β-Si₃N₄(0001) with F and NH coverages of 6.0 and 6.0 nm⁻², recoil ejection of NH from the surface, kick 25° from the outward normal at a random open azimuth to the group NH as a whole, which has 2 N-Si bonds to the surface and whose N lies 1.32 Å below the highest atom, 1.50 nm² cell at 0 K, one trajectory after a recoil of 11.47 eV by r²SCAN molecular dynamics -> force on the NH group directed back towards the surface at 63.46 fs 0.01 eV/Å
GaN(10-10) with one OH on each top Ga and one H on each top N, recoil ejection of NH from the surface, single 8.318 eV recoil event, entire NH fragment knocked perpendicularly away from the surface, initially held by 3 N–Ga bonds with its N atom 2.22 Å lower than the highest atom, lateral cell area 0.99 nm², 0 K by r²SCAN molecular dynamics -> force on the NH group directed back towards the surface at 5.36 fs 5.36 eV/Å, force on the NH group directed back towards the surface at 11.88 fs 6.65 eV/Å, force on the NH group directed back towards the surface at 20.65 fs 3.24 eV/Å, force on the NH group directed back towards the surface at 36.99 fs 0.18 eV/Å, force on the NH group directed back towards the surface at 55.36 fs 0.68 eV/Å, force on the NH group directed back towards the surface at 80.17 fs 0.25 eV/Å